PET-OMat-S (machine-learned potential) predicts that a neutral sulfur-on-molybdenum antisite defect (site 3 of 3) in orthorhombic Mo3ReS8 (Pmm2) (24-atom supercell, referenced to the pure elements) (remark: doubtful: it includes the strain energy of another functional's geometry) has an energy of formation of 5.95 eV.